Q: What does HISS give for beta1-potassium hexafluorouranate(IV) (remark: doubtful)?
A: The calculated largest spacing between adjacent energy levels near the Fermi level is 5.288 eV.

Task: estimate the vdW-DF2 result for VFePtPd (#119) (remark: doubtful: it includes the strain energy of another functional's geometry).
Answer: ΔHf -0.2 eV atom⁻¹

Q: What does LDA give for CoPdNi2Te6 (#146)?
A: The electronic density of states near the Fermi level (within about 0.4 eV) is 0.620 states/eV per atom.

Task: estimate the PBEsol result for neutral Ru on the vanadium site (Ru(V)) in V6RuPd (#200) (32-atom simulation cell, with respect to the elemental phases).
Answer: defect formation enthalpy ΔHf 0.0 eV

Task: estimate the r²SCAN+D3(BJ)-ATM result for the (110) surface of In2SnS (I-42d) (4.4 Å film).
Answer: electron affinity 3.6 eV

Q: What does HSEsol give for the (11-20) surface of Mg4Pt2InAl (P-6m2) (6.7 Å film)?
A: The electronic density of states near the Fermi level (within about 0.2 eV) is 0.427 states/eV per atom.

Task: estimate the PBEsol result for the (100) surface plane of BaAgInP2 (#12) (film thickness 12.9 Å).
Answer: electron affinity 3.4 eV

Q: What does HSE06 give for a Sc dopant on a Hf site (Sc(Hf)) (15-fold site) in Hf5AlSn2 (#15) (1 in every 20 substituted)?
A: The substitution energy is -0.1 eV.

Q: What does PBEsol give for Ti8AlS9 (R3m) (far pair) (remark: doubtful: the cell, or its vacuum, may be too small for this result)?
A: The pair binding energy (negative = bound) is -0.025 eV.

Q: What does PET-OMAD-S+D3(BJ) (machine-learned potential) give for ordered In0.625Ga0.375Te0.125Se0.875 (#6)?
A: The B0 is 35 GPa.

Task: estimate the r²SCAN result for a neutral In vacancy (next to 12 Sr) in Sr7In3O2 (P2/m) (24-atom cell, from the pure elements).
Answer: defect formation enthalpy ΔHf 2.7 eV

Task: estimate the HISS result for the (100) surface plane of TiCo2NiSi2 (#31) (film thickness 7.2 Å).
Answer: E_vac − EF 4.8 eV

Task: estimate the HSEsol result for the (010) surface plane of Ba2HfOS3 (#71) (film thickness 12.4 Å).
Answer: valence band maximum below the vacuum level 4.8 eV

Q: What does PBEsol give for a neutral La vacancy (V(La)) (14-fold site) in La6CoZn2 (#189) (27 atoms per supercell)?
A: The electronic density of states near the Fermi level (within about 0.4 eV) is 1.150 states/eV per atom.

Q: What does LDA give for Sc2Zr3N4 (#164)?
A: The electronic density of states near the Fermi level (within about 0.4 eV) is 0.386 states/eV per atom.

Task: estimate the HSE06 result for the (10-11) surface plane of calcium zirconium oxide (#148) (film thickness 9.2 Å).
Answer: calculated energy band gap 5.0 eV

Task: estimate the HSEsol result for the (10-10) surface plane of Ni2Cu3Al3 (#189) (film thickness 16.8 Å).
Answer: electronic density of states near the Fermi level (within about 0.2 eV) 0.278 states/eV per atom

Q: What does PBEsol give for a Cu dopant on a vanadium site (Cu(V)) in MgV2O4 (#141) (1 in every 8 substituted)?
A: The electronic density of states near the Fermi level (within about 0.4 eV) is 0.600 states/eV per atom, the spin polarization near the Fermi level is 3.49 %, the total spin magnetic moment of the cell is 0.714 Bohr magnetons and the maximum site-projected spin moment is 1.341 Bohr magnetons.

Q: What does MS1 give for the (100) surface plane of BiSb3Se6 (#11) (film thickness 11.4 Å)?
A: The valence band maximum below the vacuum level is 5.2 eV.

Q: What does optPBE-vdW give for a Sb dopant on a Si site (Sb(Si)) (site 1 of 4) in Sn4Si4C3Ge5 (#1) (1 in every 8 substituted) (remark: doubtful: it includes the strain energy of another functional's geometry)?
A: The substitution energy is 0.2 eV.

Task: estimate the TM result for a neutral native Sn interstitial (Sn(i)) in Pb2SnS2Se (#1) (36-atom simulation cell, with respect to the elemental phases) (remark: doubtful: it includes the strain energy of another functional's geometry).
Answer: defect formation enthalpy ΔHf 1.3 eV

Task: estimate the PBEsol+DMFT result for a neutral O vacancy (V(O)) (1-fold site) in β-ferrous sulphate (48 atoms per supercell).
Answer: max. long-lived d moment (PM state) 3.868 Bohr magnetons and largest instantaneous d-shell magnetic moment 3.886 Bohr magnetons

Q: What does r²SCAN give for a neutral Ti vacancy (V(Ti)) (next to 3 C and 3 O) in Ti4C3O (#166) (32 atoms per supercell)?
A: The average outward displacement of the defect's nearest neighbors is 0.103 Å and the maximum host-atom displacement Δr_max is 0.154 Å.

Task: estimate the r²SCAN result for the (100) surface plane of W6Mo (#139) (film thickness 6.3 Å).
Answer: average nearest-neighbor distance 2.598 Å, extent of the slab's atomic coordinates along the surface normal 4.513 Å and minimum nearest-neighbour distance 2.590 Å

Q: What does HISS give for the (11-20) surface of Sr2YS3 (P-3m1) (8.1 Å film)?
A: The calculated energy band gap is 0.0 eV.

Q: What does SevenNet-l3i5 (machine-learned potential) give for the (001) surface plane of SrMgSn (#62) (film thickness 17.5 Å)?
A: The specific surface energy is 0.5 J m⁻².

Task: estimate the HISS result for a neutral Ag vacancy (V(Ag)) (site 1 of 4) in Ag7In3 (#2) (30 atoms per supercell).
Answer: electronic density of states near the Fermi level (within about 0.4 eV) 0.250 states/eV per atom

Q: What does PBEsol+DMFT give for a Sn dopant on a Si site (Sn(Si)) in D03 triiron silicide (1 in every 8 substituted)?
A: The max. long-lived d moment (PM state) is 2.329 Bohr magnetons and the largest instantaneous d-shell magnetic moment is 2.596 Bohr magnetons.

Q: What does r²SCAN give for a N dopant on a C site (N(C)) (site 1 of 4) in ordered Ta0.625Nb0.375C (#166) (12.5% N-doped)?
A: The a is 3.155 Å, the c lattice constant is 61.91 Å, the mean dopant–neighbour distance over the 6 closest atoms is 2.271 Å and the relative change in volume per atom is -0.388 %.

Q: What does MS-PBEl give for the (101) surface of Ti3Sb (I4/mcm) (4.6 Å film)?
A: The calculated energy band gap is 0.0 eV.
In the lab, bulk Ti3Sb (A15, Pm-3n) shows a band gap of 0 eV (a metal, no gap).

Q: What does LDA give for a neutral S vacancy (V(S)) (site 1 of 3) in a sheet of Nb2RhS6 (45 atoms per supercell)?
A: The E_vac − EF is 6.0 eV.

Q: What does HSE12s give for the (11-20) surface plane of SrHSBr (#186) (film thickness 11.7 Å) (remark: doubtful: it includes the strain energy of another functional's geometry)?
A: The specific surface energy is 0.3 J m⁻².